Formula & Symmetry & System & Theory & Remark & Result & lab value \\
\hline
PbHgTe2 & P3m1 & sheet, 3 layers & MS2 & doubtful & electron affinity (EA) 4.9 eV & - \\
orthorhombic ordered Ba$_{0.5}$Sr$_{0.5}$RuO$_3$ & Amm2 & - & HSE06 hybrid DFT & - & maximum spin magnetic moment on a single atom 1.169 μB & - \\
rhombohedral GeBiSbTe4 & R3m, rhombohedral & - & vdW-DF-cx & doubtful: the gap is so narrow that the bands may be inverted & hole eff. mass (directional harmonic avg.) 0.199 m₀ & - \\
cubic Ba$_2$YTaO$_6$ & Fm$\bar{3}$m & (110) surface, 6.0 Å film & MACE-MPA-0+D3(BJ) (machine-learned potential) & - & specific surface energy 1.5 J m-2 & - \\
hexagonal InTe & P6$_3$/mmc & - & PBE+D3(BJ) & - & a-axis lattice constant 4.313 Å; cell parameter along the c axis 17.72 Å & - \\
rhombohedral ordered W$_{0.25}$Mo$_{0.75}$ & R$\bar{3}$m & (0001) surface, 5.5 Å film & GGA-PBE & - & workfunction 4.0 eV & - \\
fcc Cu & - & (001) surface, 7.3 Å film & SevenNet-0 (machine-learned potential) & - & specific surface energy 1.5 J m-2 & Cu (Fm-3m): mean surface energy 1.65 J/m² (solid-vapour) \\
Sc2In2GaN5 & R3m & neutral N interstitial, 30-atom cell & PBE0 & - & theoretical widest gap in the density of states around E$_F$ 1.280 eV; theoretical electronic gap between occupied and empty levels 0.000 eV; total spin moment m$_s$ of the cell 1 μB; maximum spin magnetic moment on a single atom 0.176 μB & - \\
monoclinic AlBN$_2$ & Cm & (010) surface, 6.8 Å film & GGA-PBEsol & - & electron affinity (EA) 2.7 eV & - \\
Hf3TiN2 & Amm2 & (010) surface, 7.5 Å film & PET-OMat-S (machine-learned potential) & - & specific surface energy 2.0 J m-2 & - \\
orthorhombic NbWMoSi$_6$ & Fmm2 & (100) surface, 6.8 Å film & r2SCAN meta-GGA & - & theoretical band-gap energy 0.0 eV & - \\
orthorhombic ordered NiSi$_{0.5}$Ge$_{0.5}$ & Pmc2$_1$ & - & GGA-PBE & - & mass per unit volume 6.974 g/cm^3; mean nearest-neighbour (NN) spacing 2.319 Å; a-axis lattice constant 3.405 Å; lattice constant b 5.755 Å; cell parameter along the c axis 5.300 Å; average distance from Ge to its 6 nearest neighbors 2.406 Å & - \\